{"formula": "Ga₂AlAs₂Sb", "sg": "P3m1, no. 156", "case": "uniaxially strained by +0.5% along [11-20]", "xc": "PBE0+D3(BJ)-ATM", "theoretical lowest direct band-gap energy E_dir [eV]": 1.248}
{"formula": "CrNiAs6P2", "sg": "P-31c", "xc": "PBE", "magnetization M [μB/atom]": 0.00}
{"formula": "TaNbC", "sg": "P3m1, no. 156", "case": "uniaxially strained by +1% along [1-100]", "xc": "PET-OMAD-S (machine-learned potential)", "average volume per atom [Å^3/atom]": 13.8}
{"formula": "Y₂GaVO₇", "sg": "Cm, no. 8", "xc": "PBEsol", "average volume per atom [Å^3/atom]": 14.2}